Calculations on spinel zinc gallium oxide (No. 227) with PBE yield a bulk modulus of 169 GPa. As measured, it has a bulk modulus of 233 GPa (spinel).